Computed values

According to r2SCAN+rVV10, Sn(tBu)(NMe2)3 adsorbed on bare Cu(111) (coverage 0.67 per nm², reacted: split into SnC8H21N2 (on Cu) and C2H6N (on Cu), 1 Sn-N and 1 C-H bonds opened and 1 N-H bond formed) (remark: this method missed its lab check; other products may be lower) has an E_ads for reactive adsorption from the gas phase (negative if exothermic) of -2.86 eV.
At the r2SCAN+rVV10 level, SF4 on 2×1-reconstructed Si0.5Ge0.5(100) with both atoms of each dimer capped by one H (coverage 0.82 per nm², reacted: split into SF3 (on Ge) and F (on Si), 1 S-F bond opened) (remark: not checked against measurements; one random arrangement of the alloy; other products may be lower) shows an E_ads for reactive adsorption from the gas phase (negative if exothermic) of -1.84 eV.
At the r2SCAN+rVV10 level, GaMe3 adsorbed on bare Si(100), with buckled dimers (p(2×2)) (coverage 0.85 per nm², reacted: split into GaC2H6 (on Si) and CH3 (on Si), 1 Ga-C bond opened) (remark: this method missed its lab check; other products may be lower) shows an E_ads for reactive adsorption from the gas phase (negative if exothermic) of -2.91 eV.
According to ωB97M-V//r2SCAN+rVV10, trisilylamine adsorbed on amorphous InGaZnO4 with 6.9 OH per nm² (coverage 0.86 per nm², reacted: split into Si3NH8 (on O) and H (on Ga), 1 Si-H bond opened) (remark: not checked against measurements; one small patch, and a learned potential made the glass; the surface is metastable, as it has a lower form; other products may be lower) has an E_ads for reactive adsorption from the gas phase (negative if exothermic) of -2.04 eV.
According to RPBE-D3//r2SCAN+rVV10, NF3 on hydroxylated bixbyite Y2O3(111) with 3.1 bridging OH per nm² (coverage 0.52 per nm², reacted: split into NO (with O from the surface, on O and Y) and 3 × F (on Y), 3 F-N bonds opened) (remark: not checked against measurements; other products may be lower) has an E_ads for reactive adsorption from the gas phase (negative if exothermic) of -5.85 eV.
At the vdW-DF2 level, Si(nPr)Cl3 adsorbed on bare W(110) (coverage 0.88 per nm², reacted: split into SiC3H7 (on W) and 3 × Cl (on W), 3 Si-Cl bonds opened) (remark: the same calculation in r2SCAN+rVV10 missed its lab check; other products may be lower) shows an E_ads for reactive adsorption from the gas phase (negative if exothermic) of -3.71 eV.
At the vdW-DF2 level, SiH2I2 adsorbed on bare θ-TaN(0001), ending in Ta (coverage 1.12 per nm², reacted: split into SiH2 (on Ta) and 2 × I (on Ta), 2 I-Si bonds opened) (remark: the same calculation in r2SCAN+rVV10 missed its lab check; the surface is metastable, as it has a lower form) shows an E_ads for reactive adsorption from the gas phase (negative if exothermic) of -5.12 eV.
At the RPBE-D3//r2SCAN+rVV10 level, the HCl/MgO(100) adsorption system with a bare substrate (coverage 0.71 per nm², reacted: split into Cl (on Mg) and H (on O), 1 Cl-H bond opened) (remark: not checked against measurements) shows an E_ads for reactive adsorption from the gas phase (negative if exothermic) of -1.30 eV.
At the vdW-DF2 level, RuO4 adsorbed on the clean Ru(0001) surface (coverage 0.99 per nm², reacted: split into RuO2 (on Ru) and 2 × O (on Ru), 2 Ru-O bonds opened) (remark: the same calculation in r2SCAN+rVV10 missed its lab check; other products may be lower) shows an E_ads for reactive adsorption from the gas phase (negative if exothermic) of -5.28 eV.
According to ωB97M-V//r2SCAN+rVV10, C2H2 adsorbed on α-cristobalite SiO2(101) with 4.9 × 10¹⁴ single silanols per cm² (coverage 0.61 per nm², reacted: C2H3O (with OH from the surface, on Si)) (remark: the same calculation in r2SCAN+rVV10 missed its lab check; other products may be lower) has an E_ads for reactive adsorption from the gas phase (negative if exothermic) of -0.58 eV.
According to r2SCAN+rVV10, F2 adsorbed on bare monoclinic HfO2(-111) (coverage 0.76 per nm², reacted: split into 2 × F (on Hf), 1 F-F bond opened) (remark: not checked against measurements) has an E_ads for reactive adsorption from the gas phase (negative if exothermic) of -4.01 eV.
According to HSE06-D3//r2SCAN+rVV10, AlMe2Cl adsorbed on fluorinated wurtzite ZnO(0001), with 5.6 bridging F per nm² (coverage 0.92 per nm², reacted: split into AlC2H6 (on F and Zn) and Cl (on Zn), 1 Al-Cl bond opened) (remark: not checked against measurements; the slab has an unscreened polarization field; counts from the monomer, though the vapour can be largely dimers; other products may be lower) has an E_ads for reactive adsorption from the gas phase (negative if exothermic) of -3.60 eV.
At the r2SCAN+rVV10 level, NH2 adsorbed on the clean Ti(0001) surface (coverage 0.84 per nm², reacted: split into NH (on Ti) and H (on Ti), 1 N-H bond opened) (remark: this method missed its lab check; the slab's magnetism is unchecked; the slab's magnetism is probably much exaggerated; other products may be lower) shows an E_ads for reactive adsorption from the gas phase (negative if exothermic) of -6.07 eV.
At the vdW-DF2 level, acetic acid adsorbed on TiN(111), with a full layer of O in the places of the next N (coverage 1.08 per nm², reacted: split into C2H3O2 (on Ti) and H (on O), 1 O-H bond opened) (remark: not checked against measurements; an idealized termination; other products may be lower) shows an E_ads for reactive adsorption from the gas phase (negative if exothermic) of -1.73 eV.
According to r2SCAN+rVV10, ZnEt2 adsorbed on bare bixbyite In2O3(111) (coverage 0.56 per nm², reacted: split into ZnC2H5 (on O) and C2H5 (on O), 1 Zn-C bond opened) (remark: not checked against measurements; electrons probably enter the slab's conduction band, so it's sensitive to the cell and method; other products may be lower) has an E_ads for reactive adsorption from the gas phase (negative if exothermic) of -2.58 eV.
According to RPBE-D3//r2SCAN+rVV10, ZnEt2 adsorbed on bare GaAs(110) (coverage 0.74 per nm², reacted: split into ZnC2H5 (on As) and C2H5 (on Ga), 1 Zn-C bond opened) (remark: the same calculation in r2SCAN+rVV10 missed its lab check; other products may be lower) has an E_ads for reactive adsorption from the gas phase (negative if exothermic) of -1.42 eV.